Relaxed structures from a DFT study of these cases:
- an As vacancy with added H near the interface of Al2O3 on cation-terminated In0.5Ga0.5As(001)
- an As vacancy near the interface of Al2O3 on cation-terminated In0.5Ga0.5As(001)

They can include metastable forms and reference structures, such as a clean host or a free molecule. Learned potentials proposed many of the starting structures, and made any amorphous part.

A periodic cell (Al58As47Ga28H3In28O98), relaxed in r2SCAN:
262
Lattice="11.849 0 0 0 11.7451 0 0.4268 0.5867 31.418" pbc="T T T"
In 6.524 5.642 0.03
In 0.467 0.133 0.066
Ga 9.094 3.149 0.111
O 7.871 10.605 0.139
Ga 2.659 3.341 0.252
In 11.419 6.622 0.29
In 6.129 0.075 0.465
Ga 2.911 9.197 0.872
Ga 8.971 9.29 0.863
As 4.378 4.768 1.534
As 7.636 1.835 1.675
As 10.235 4.735 1.688
As 1.67 1.704 1.834
As 7.524 7.488 1.761
As 1.539 7.502 1.85
As 10.545 10.802 1.891
As 4.414 10.666 2.032
In 0.044 3.255 3.141
In 5.913 3.298 3.108
Ga 9.018 0.389 3.233
Ga 3.096 6.112 3.208
Ga 8.851 6.096 3.282
In 5.99 8.983 3.298
In 0.077 9.155 3.344
Ga 2.995 0.402 3.415
As 7.624 10.57 4.63
As 10.296 1.876 4.725
As 1.689 4.663 4.662
As 10.294 7.59 4.687
As 4.434 1.856 4.766
As 7.467 4.67 4.756
As 4.325 7.62 4.753
As 1.671 10.616 4.819
In 6.025 0.283 6.135
In 0.111 6.17 6.141
Ga 8.943 9.09 6.122
In 11.884 0.386 6.206
Ga 3.032 3.288 6.242
Ga 8.902 3.252 6.197
Ga 3.02 9.13 6.226
In 5.87 6.136 6.277
As 10.333 4.702 7.616
As 7.575 7.638 7.61
As 1.65 7.672 7.643
As 4.42 10.591 7.647
As 10.266 10.598 7.588
As 1.657 1.825 7.73
As 7.554 1.767 7.665
As 4.209 4.776 7.84
In 11.849 9.131 9.042
Ga 8.898 0.241 9.097
Ga 3.007 0.259 9.117
In 5.977 3.304 9.104
Ga 8.988 6.195 9.055
In 5.994 9.09 9.105
In 11.763 3.157 9.177
Ga 2.743 6.26 9.405
As 7.67 4.698 10.543
As 10.437 7.523 10.549
As 10.247 1.625 10.607
As 4.458 1.711 10.554
H 0.529 4.11 10.611
As 4.447 7.618 10.589
As 1.671 10.506 10.552
As 7.644 10.465 10.579
In 0.676 6.009 11.383
In 6.136 0.273 12.047
In 6.097 6.164 12.021
Ga 3.055 9.038 12.021
Ga 9.04 8.969 12.029
In 11.937 11.954 12.033
Ga 9.076 3.281 12.052
Ga 3.339 2.899 12.325
As 10.597 4.793 13.318
As 1.676 7.523 13.436
As 4.436 10.522 13.375
As 1.616 1.762 13.535
As 7.686 1.831 13.489
As 4.479 4.677 13.497
As 10.345 10.453 13.498
As 7.691 7.567 13.573
Ga 3.099 11.974 14.792
Ga 9.028 0.284 14.879
Ga 9.153 6.038 14.949
Ga 3.055 6.124 14.93
In 6.027 9.125 14.894
In 6.035 3.175 15.037
In 11.852 8.898 14.989
In 11.893 3.312 15.054
As 1.619 10.637 16.188
As 4.518 1.472 16.337
As 7.494 10.766 16.295
As 4.541 7.536 16.372
As 10.413 1.596 16.457
As 7.75 4.549 16.476
As 1.787 4.705 16.479
As 10.414 7.416 16.655
Ga 2.943 9.029 17.406
Ga 8.799 9.109 17.473
Ga 3.088 2.915 17.62
In 6.492 6.423 17.77
In 0.453 0.479 17.989
Ga 8.92 2.806 17.983
O 1.562 7.996 18.153
In 6.118 0.392 18.277
In 0.518 6.189 18.298
O 7.42 8.161 18.368
O 1.647 2.116 18.575
O 7.885 1.496 18.912
O 4.363 3.339 18.928
H 9.686 3.687 19.004
O 2.858 10.021 19.074
O 8.79 10.166 19.097
O 3.4 6.03 19.499
O 4.372 0.705 19.591
Al 1.393 8.994 19.578
Al 7.265 9.298 19.738
O 5.77 10.254 19.656
O 0.763 4.625 19.754
Al 4.612 4.848 19.769
O 6.109 5.834 19.767
O 11.545 9.345 19.829
O 11.69 11.775 19.926
Al 1.188 2.954 20.061
Al 10.229 10.646 20.11
Al 4.082 10.791 20.135
O 11.825 6.961 20.46
Al 4.416 2.255 20.563
Al 8.056 1.483 20.735
O 11.505 2.506 20.815
O 6.317 2.214 20.881
O 2.303 8.328 20.942
Al 3.139 6.821 20.985
O 9.617 0.494 21.102
O 2.64 2.935 21.077
Al 0.502 5.516 21.238
O 7.24 8.214 21.176
Al 6.242 6.719 21.34
Al 11.048 8.345 21.328
O 4.795 4.035 21.359
O 9.63 9.543 21.394
O 8.611 3.104 21.489
Al 11.467 0.846 21.613
O 3.234 10.627 21.789
Al 10.338 3.29 21.938
Al 6.75 3.697 21.895
O 7.386 11.935 21.909
O 2.167 5.668 21.982
O 4.596 6.938 21.97
O 4.348 1.209 22.162
O 11.004 4.914 22.225
O 6.972 5.447 22.342
O 1.288 0.928 22.376
Al 3.111 4.084 22.426
O 9.936 7.397 22.463
Al 8.535 8.559 22.483
O 0.377 9.053 22.518
Al 2.195 9.257 22.463
Al 6.027 1.095 22.602
Al 9.021 11.5 22.797
Al 2.915 12.117 22.808
O 10.904 11.444 23.013
O 11.049 2.328 23.25
O 6.564 2.703 23.346
Al 10.321 6.032 23.48
O 1.644 3.751 23.599
O 2.92 8.106 23.627
O 4.199 4.758 23.685
O 8.588 9.97 23.656
Al 1.075 2.063 23.784
Al 3.842 6.564 23.79
O 7.636 7.694 23.819
Al 11.842 10.228 23.811
O 8.875 1.171 23.945
Al 7.316 5.992 24.03
O 1.827 10.337 24.061
O 8.989 5.18 24.23
O 2.834 1.295 24.349
O 6.207 0.467 24.369
O 11.788 6.363 24.438
Al 7.368 1.785 24.595
Al 1.219 5.108 24.723
O 5.309 6.812 24.731
Al 10.346 1.686 24.899
Al 8.203 8.947 25.086
Al 2.434 8.983 25.092
O 12.125 1.45 25.23
Al 5.069 4.673 25.241
O 6.833 4.796 25.241
O 2.666 5.943 25.245
O 11.05 9.562 25.232
O 6.379 9.551 25.384
O 9.498 7.57 25.55
Al 8.567 4.149 25.708
Al 11.431 7.774 25.701
O 10.267 3.364 25.781
Al 6.104 11.233 25.849
Al 3.721 1.476 25.879
Al 5.422 8.164 25.888
O 4.654 3.043 25.962
O 7.859 2.526 26.063
O 1.273 8.32 26.208
O 3.756 8.761 26.217
O 9.775 0.505 26.274
O 1.064 4.309 26.308
O 4.598 11.814 26.534
O 8.613 9.707 26.687
Al 10.31 10.511 26.696
Al 0.765 1.054 26.842
O 4.559 5.374 26.908
Al 2.645 5.116 27.02
O 2.42 1.502 27.12
Al 11.446 3.674 27.091
O 11.164 6.579 27.056
Al 9.399 6.661 27.057
O 6.588 7.483 27.086
O 12.121 11.18 27.065
O 6.97 12.056 27.206
O 8.748 5.049 27.254
Al 8.482 1.282 27.367
Al 2.622 8.106 27.601
Al 4.883 3.673 27.735
O 11.572 2.076 27.87
O 1.939 6.462 27.982
Al 7.643 8.849 28.03
Al 5.617 6.345 28.136
O 3.129 3.821 28.209
O 10.835 9.462 28.216
O 4.181 7.572 28.421
O 6.064 9.723 28.442
Al 5.433 12.11 28.354
O 4.935 2.099 28.466
O 8.825 2.674 28.535
O 6.291 4.624 28.478
Al 12.129 6.218 28.457
O 8.877 7.474 28.466
Al 12.225 10.425 28.626
Al 8.036 4.228 28.723
O 11.767 4.505 28.686
O 1.974 9.533 28.694
Al 3.1 1.967 28.757
O 9.247 12.059 28.826
O 3.725 11.911 29.144
Al 10.569 1.425 29.228
Al 5.205 8.58 29.441
Al 9.998 8.486 29.464
O 8.444 9.514 29.517
O 11.446 7.195 29.69
O 11.76 11.785 29.724
O 6.199 7.127 29.754
Al 3.036 10.486 29.769
Al 8.082 11.17 29.795
O 6.526 12.038 29.837
O 1.735 2.148 29.918
Al 0.646 3.55 30.026
O 8.335 4.759 30.44
O 10.898 2.691 30.575
O 4.191 9.398 30.6
H 4.128 3.284 30.7
O 1.485 4.676 31.072
O 10.449 8.822 31.189
O 2.141 10.797 31.25

A periodic cell (Al58As47Ga28H3In28O98, charge +2), relaxed in r2SCAN:
262
Lattice="11.849 0 0 0 11.7451 0 0.4268 0.5867 31.418" pbc="T T T"
In 0.478 0.124 0.028
Ga 9.12 3.138 0.088
O 7.891 10.604 0.121
Ga 2.662 3.32 0.204
In 11.466 6.615 0.257
In 6.158 0.082 0.436
Ga 8.999 9.291 0.823
Ga 2.937 9.194 0.85
As 4.406 4.755 1.5
As 7.672 1.823 1.661
As 10.28 4.729 1.65
As 7.562 7.478 1.729
As 1.704 1.678 1.807
As 1.572 7.497 1.832
As 10.567 10.802 1.871
As 4.453 10.657 2.003
In 0.068 3.228 3.078
In 5.944 3.287 3.051
Ga 9.045 0.38 3.212
Ga 3.152 6.118 3.152
Ga 8.915 6.095 3.219
In 6.04 8.985 3.25
In 0.105 9.149 3.296
Ga 3.043 0.389 3.369
As 1.719 4.66 4.582
As 7.665 10.558 4.621
As 4.493 1.828 4.722
As 10.34 1.863 4.708
As 7.554 4.644 4.678
As 4.372 7.627 4.718
As 10.322 7.601 4.665
As 1.711 10.602 4.777
In 0.141 6.14 6.045
In 6.073 0.269 6.117
Ga 3.051 3.271 6.098
In 6.03 6.175 6.128
Ga 8.991 9.099 6.116
In 11.915 0.346 6.158
Ga 8.936 3.235 6.163
Ga 3.084 9.155 6.175
As 1.749 1.802 7.646
As 4.435 4.667 7.625
As 10.347 4.753 7.59
As 1.651 7.673 7.578
As 7.617 7.652 7.614
As 4.454 10.595 7.641
As 10.336 10.57 7.612
As 7.617 1.746 7.652
Ga 3.355 6.473 8.775
In 11.707 3.002 8.919
Ga 3.095 0.302 9.117
Ga 8.966 0.252 9.095
In 6.024 3.203 9.138
Ga 8.962 6.173 9.073
In 6.038 9.118 9.102
In 11.934 9.137 9.099
As 10.354 7.609 10.54
As 1.671 10.601 10.547
As 10.322 1.69 10.649
As 4.388 1.79 10.606
As 7.627 4.717 10.553
As 4.446 7.601 10.599
As 7.619 10.554 10.598
H 1.952 4.16 11.117
Ga 8.952 3.243 12.022
Ga 2.943 3.255 12.011
Ga 2.998 9.09 11.951
In 11.961 0.249 12.139
In 6.036 0.326 12.055
In 6.054 6.119 12.111
Ga 8.96 9.053 12.06
In 11.734 6.312 12.32
As 4.405 10.497 13.364
As 1.671 1.816 13.526
As 7.63 1.819 13.511
As 4.388 4.639 13.475
As 1.72 7.645 13.544
As 10.321 10.479 13.52
As 10.337 4.576 13.603
As 7.657 7.587 13.585
Ga 3.094 12.011 14.767
Ga 8.997 0.295 14.914
In 6.001 9.145 14.921
In 5.95 3.193 15.027
Ga 3.086 6.102 14.968
Ga 9.006 6.08 15.113
In 11.81 8.992 15.108
In 11.961 3.189 15.177
As 1.629 10.698 16.21
As 4.506 1.459 16.349
As 7.463 10.779 16.315
As 4.513 7.565 16.39
As 10.375 1.564 16.523
As 7.634 4.54 16.532
As 1.782 4.72 16.512
As 10.391 7.431 16.706
Ga 2.919 9.058 17.424
Ga 8.769 9.128 17.506
Ga 3.081 2.903 17.645
In 6.432 6.45 17.817
In 0.445 0.467 18.05
Ga 8.887 2.817 18.027
O 1.529 8.024 18.143
In 6.096 0.399 18.322
In 0.545 6.194 18.359
O 7.385 8.18 18.385
O 1.624 2.126 18.58
O 7.868 1.494 18.929
O 4.355 3.339 18.934
H 9.65 3.735 19.012
O 2.83 10.037 19.083
O 8.763 10.182 19.114
O 3.369 6.026 19.502
O 4.338 0.712 19.59
Al 1.367 9.004 19.591
O 5.75 10.272 19.664
O 0.752 4.618 19.776
Al 4.585 4.845 19.788
O 6.076 5.84 19.789
Al 7.243 9.31 19.768
O 11.51 9.335 19.82
O 11.688 11.761 19.968
Al 1.171 2.948 20.081
Al 10.21 10.65 20.135
Al 4.057 10.799 20.152
O 11.82 6.954 20.464
Al 4.4 2.25 20.585
Al 8.038 1.476 20.759
O 11.479 2.502 20.809
O 6.298 2.204 20.89
O 2.288 8.325 20.938
Al 3.12 6.817 20.997
O 9.6 0.49 21.115
O 2.627 2.928 21.085
O 7.217 8.216 21.191
Al 0.487 5.51 21.265
Al 11.028 8.34 21.331
O 4.777 4.026 21.369
Al 6.224 6.719 21.366
O 9.609 9.537 21.401
O 8.591 3.1 21.494
Al 11.445 0.858 21.656
O 3.219 10.615 21.793
Al 10.318 3.289 21.942
Al 6.735 3.689 21.909
O 7.367 11.922 21.918
O 2.153 5.662 21.993
O 4.575 6.929 21.979
O 4.332 1.187 22.167
O 10.985 4.908 22.238
O 1.28 0.924 22.386
Al 3.097 4.077 22.439
O 6.954 5.439 22.354
O 9.924 7.389 22.462
Al 8.522 8.552 22.495
O 0.364 9.054 22.51
Al 2.183 9.246 22.467
Al 6.009 1.08 22.619
Al 9.001 11.493 22.815
Al 2.899 12.096 22.823
O 10.884 11.437 23.033
O 11.039 2.3 23.232
O 6.543 2.693 23.356
Al 10.304 6.033 23.494
O 1.63 3.746 23.602
O 2.908 8.095 23.629
O 4.189 4.745 23.695
O 8.578 9.961 23.668
Al 1.08 2.056 23.794
Al 3.834 6.554 23.805
O 7.63 7.684 23.826
Al 11.833 10.22 23.814
O 8.854 1.172 23.95
Al 7.293 5.986 24.045
O 1.822 10.331 24.059
O 8.974 5.172 24.235
O 6.191 0.458 24.38
O 2.828 1.285 24.357
O 11.785 6.361 24.434
Al 7.348 1.78 24.611
Al 1.213 5.106 24.728
O 5.315 6.8 24.728
Al 10.34 1.669 24.891
Al 8.2 8.934 25.096
Al 2.432 8.979 25.094
O 12.118 1.449 25.231
Al 5.067 4.64 25.241
O 6.827 4.775 25.249
O 11.048 9.547 25.233
O 2.663 5.936 25.252
O 6.381 9.537 25.391
O 9.497 7.555 25.547
Al 8.563 4.134 25.703
Al 11.433 7.766 25.7
O 10.262 3.348 25.77
Al 3.719 1.455 25.883
Al 5.424 8.149 25.888
Al 6.098 11.215 25.853
O 4.655 3.017 25.968
O 7.852 2.515 26.082
O 1.274 8.311 26.212
O 3.758 8.749 26.214
O 1.063 4.3 26.309
O 9.774 12.234 26.266
O 4.595 11.796 26.546
O 8.617 9.689 26.698
Al 10.31 10.497 26.694
Al 0.763 1.044 26.84
O 4.563 5.352 26.907
Al 2.649 5.101 27.018
O 11.166 6.563 27.046
O 2.418 1.486 27.123
Al 11.441 3.662 27.079
Al 9.401 6.641 27.05
O 6.595 7.466 27.084
O 12.119 11.17 27.059
O 6.967 12.041 27.206
O 8.759 5.025 27.254
Al 8.483 1.257 27.357
Al 2.625 8.091 27.595
Al 4.888 3.657 27.736
O 11.578 2.071 27.873
O 1.947 6.447 27.984
Al 7.654 8.822 28.035
Al 5.624 6.324 28.125
O 3.131 3.806 28.213
O 10.841 9.444 28.212
Al 5.432 12.101 28.347
Al 12.134 6.202 28.439
O 4.189 7.558 28.412
O 4.94 2.088 28.477
O 6.303 4.603 28.478
O 8.887 7.448 28.467
O 6.088 9.708 28.454
O 8.861 2.645 28.55
Al 12.226 10.416 28.618
Al 3.106 1.951 28.75
Al 8.049 4.201 28.712
O 11.761 4.495 28.681
O 1.974 9.52 28.693
O 9.247 12.026 28.807
O 3.728 11.901 29.149
Al 10.54 1.43 29.208
Al 5.213 8.563 29.432
Al 10.014 8.464 29.455
O 8.456 9.479 29.536
O 6.204 7.108 29.747
O 11.455 7.175 29.678
O 11.754 11.781 29.713
Al 3.039 10.47 29.756
Al 8.081 11.139 29.772
O 6.533 12.025 29.829
O 1.755 2.146 29.93
Al 0.65 3.539 30.004
O 8.349 4.738 30.434
O 10.909 2.679 30.576
O 4.198 9.383 30.59
H 4.17 3.293 30.684
O 1.487 4.662 31.065
O 10.49 8.813 31.181
O 2.153 10.786 31.248
In 6.984 6.214 31.414

A periodic cell (Al58As47Ga28H3In28O98, charge +1, net moment 1 μB), relaxed in r2SCAN:
262
Lattice="11.849 0 0 0 11.7451 0 0.4268 0.5867 31.418" pbc="T T T"
In 0.474 0.138 0.044
In 6.545 5.643 0.013
Ga 9.113 3.156 0.101
O 7.887 10.618 0.129
Ga 2.665 3.336 0.229
In 11.452 6.646 0.276
In 6.153 0.097 0.449
Ga 8.994 9.307 0.844
Ga 2.93 9.211 0.863
As 4.394 4.776 1.52
As 7.66 1.848 1.675
As 10.275 4.748 1.661
As 7.551 7.498 1.741
As 1.694 1.698 1.823
As 1.554 7.533 1.861
As 10.56 10.823 1.884
As 4.44 10.68 2.015
In 0.065 3.253 3.109
In 5.928 3.31 3.086
Ga 9.043 0.408 3.232
Ga 3.125 6.134 3.179
Ga 8.906 6.117 3.236
In 6.028 9.009 3.269
In 0.102 9.2 3.345
Ga 3.03 0.409 3.398
As 1.71 4.676 4.621
As 7.653 10.588 4.628
As 10.336 1.888 4.728
As 7.55 4.666 4.697
As 10.314 7.628 4.673
As 4.35 7.653 4.726
As 4.467 1.854 4.753
As 1.685 10.671 4.838
In 6.061 0.294 6.138
In 0.104 6.149 6.08
In 6.009 6.196 6.137
Ga 8.982 9.131 6.125
Ga 3.009 3.263 6.173
Ga 8.946 3.259 6.196
Ga 3.065 9.186 6.192
In 11.922 0.458 6.268
As 4.434 4.677 7.641
As 10.335 4.758 7.619
As 1.641 7.69 7.584
As 7.58 7.697 7.602
As 10.339 10.597 7.614
As 7.617 1.765 7.661
As 4.423 10.637 7.654
As 1.65 1.96 7.806
Ga 3.348 6.485 8.78
Ga 8.957 6.225 9.033
Ga 9.002 0.299 9.104
Ga 3.047 0.36 9.117
In 11.913 9.146 9.113
In 6.022 9.163 9.111
In 6.04 3.226 9.162
In 11.893 3.499 9.35
As 10.356 7.591 10.533
As 10.372 1.748 10.611
As 4.431 1.761 10.61
As 7.672 4.719 10.551
As 4.46 7.604 10.596
As 1.68 10.594 10.551
As 7.659 10.555 10.589
H 2.112 4.163 11.214
In 11.917 5.894 11.847
Ga 8.981 3.202 12.04
Ga 2.965 9.031 11.964
Ga 8.99 9.028 12.05
In 6.054 0.277 12.06
In 11.953 0.266 12.105
Ga 3.062 3.205 12.081
In 6.08 6.104 12.088
As 1.633 7.467 13.383
As 4.394 10.457 13.354
As 1.692 1.785 13.53
As 7.633 1.784 13.513
As 4.462 4.627 13.517
As 10.383 4.589 13.542
As 10.342 10.465 13.498
As 7.672 7.576 13.572
Ga 3.092 11.963 14.771
Ga 3.066 6.094 14.911
In 6.002 9.118 14.906
Ga 9.013 12.01 14.901
In 11.835 8.887 14.988
In 5.996 3.161 15.055
In 11.954 3.182 15.133
Ga 9.052 6.064 15.061
As 1.609 10.627 16.171
As 4.505 1.435 16.344
As 7.469 10.755 16.302
As 4.504 7.536 16.367
As 10.388 1.547 16.504
As 7.687 4.528 16.525
As 1.788 4.697 16.484
As 10.408 7.418 16.675
Ga 2.919 9.03 17.409
Ga 8.778 9.104 17.485
Ga 3.081 2.888 17.629
In 6.439 6.426 17.789
In 0.453 0.437 18.015
Ga 8.908 2.795 18.014
O 1.542 7.991 18.15
In 6.1 0.382 18.3
In 0.538 6.17 18.321
O 7.394 8.154 18.37
O 1.629 2.098 18.573
O 7.871 1.482 18.923
O 4.352 3.324 18.93
H 9.679 3.688 19.017
O 2.83 10.021 19.072
O 8.769 10.157 19.104
O 3.377 6.015 19.499
O 4.349 0.696 19.596
Al 1.372 8.981 19.583
Al 7.245 9.288 19.747
O 5.75 10.247 19.655
O 0.754 4.605 19.761
Al 4.59 4.832 19.777
O 6.082 5.827 19.777
O 11.519 9.325 19.819
O 11.686 11.752 19.947
Al 1.175 2.933 20.066
Al 10.213 10.634 20.121
Al 4.059 10.781 20.14
O 11.824 6.947 20.461
Al 4.402 2.24 20.576
Al 8.041 1.468 20.749
O 11.489 2.49 20.812
O 6.302 2.199 20.888
O 2.294 8.318 20.938
Al 3.125 6.809 20.988
O 9.603 0.48 21.107
O 2.628 2.92 21.079
Al 0.494 5.5 21.247
O 7.225 8.203 21.18
Al 6.227 6.709 21.35
Al 11.034 8.33 21.327
O 4.78 4.02 21.363
O 9.617 9.528 21.397
O 8.597 3.091 21.492
Al 11.453 0.838 21.631
O 3.221 10.613 21.789
Al 10.325 3.278 21.938
Al 6.738 3.684 21.901
O 7.372 11.921 21.918
O 2.157 5.655 21.986
O 4.58 6.926 21.974
O 4.335 1.191 22.17
O 10.993 4.9 22.227
O 6.96 5.434 22.345
O 1.279 0.916 22.382
Al 3.101 4.071 22.432
O 9.926 7.382 22.461
Al 8.524 8.547 22.487
O 0.366 9.045 22.511
Al 2.184 9.243 22.462
Al 6.014 1.081 22.613
Al 9.007 11.49 22.807
Al 2.902 12.096 22.818
O 10.889 11.434 23.023
O 11.04 2.309 23.243
O 6.55 2.693 23.352
Al 10.314 6.022 23.482
O 1.635 3.741 23.601
O 2.909 8.094 23.627
O 4.191 4.746 23.689
O 8.58 9.957 23.661
Al 1.073 2.053 23.788
Al 3.833 6.554 23.794
O 7.628 7.682 23.822
Al 11.834 10.217 23.809
O 8.861 1.166 23.949
Al 7.31 5.98 24.032
O 1.821 10.328 24.057
O 8.982 5.168 24.23
O 6.197 0.459 24.378
O 2.827 1.283 24.354
O 11.784 6.355 24.437
Al 7.356 1.779 24.604
Al 1.214 5.1 24.725
O 5.303 6.8 24.733
Al 10.341 1.675 24.896
Al 8.198 8.935 25.091
Al 2.43 8.977 25.091
O 12.118 1.447 25.232
Al 5.065 4.663 25.241
O 6.829 4.785 25.244
O 2.662 5.934 25.249
O 11.046 9.551 25.233
O 6.376 9.54 25.388
O 9.493 7.559 25.549
Al 8.563 4.139 25.707
Al 11.429 7.766 25.699
O 10.262 3.354 25.778
Al 3.718 1.466 25.88
Al 5.419 8.153 25.887
Al 6.099 11.221 25.854
O 4.651 3.033 25.965
O 7.853 2.519 26.074
O 1.27 8.312 26.209
O 3.753 8.754 26.216
O 9.773 0.495 26.271
O 1.06 4.303 26.31
O 4.595 11.806 26.542
O 8.612 9.696 26.692
Al 10.308 10.503 26.693
Al 0.762 1.05 26.842
O 4.559 5.364 26.912
Al 2.644 5.108 27.019
O 2.417 1.494 27.122
Al 11.441 3.669 27.086
O 11.161 6.572 27.054
Al 9.397 6.652 27.056
O 6.588 7.475 27.087
O 12.118 11.175 27.062
O 6.967 12.047 27.208
O 8.752 5.036 27.254
Al 8.481 1.268 27.362
Al 2.62 8.099 27.598
Al 4.884 3.666 27.735
O 11.575 2.075 27.873
O 1.94 6.455 27.984
Al 7.645 8.837 28.033
Al 5.617 6.335 28.133
O 3.128 3.814 28.212
O 10.834 9.457 28.214
O 4.181 7.567 28.419
O 6.073 9.718 28.449
Al 5.43 12.106 28.351
O 4.937 2.096 28.473
O 8.846 2.66 28.546
O 6.297 4.614 28.48
Al 12.129 6.214 28.451
O 8.88 7.462 28.469
Al 12.221 10.425 28.623
Al 8.042 4.216 28.719
O 11.763 4.503 28.685
O 1.969 9.528 28.695
Al 3.102 1.96 28.752
O 9.245 12.044 28.817
O 3.725 11.907 29.146
Al 10.549 1.435 29.219
Al 5.206 8.574 29.437
Al 10.004 8.48 29.46
O 8.445 9.497 29.529
O 11.45 7.191 29.687
O 11.754 11.788 29.72
O 6.199 7.12 29.752
Al 3.034 10.48 29.762
Al 8.079 11.158 29.783
O 6.528 12.035 29.835
O 1.747 2.15 29.927
Al 0.651 3.55 30.015
O 8.344 4.755 30.437
O 10.905 2.692 30.577
O 4.191 9.393 30.597
H 4.159 3.298 30.696
O 1.492 4.672 31.067
O 10.476 8.836 31.182
O 2.148 10.8 31.25
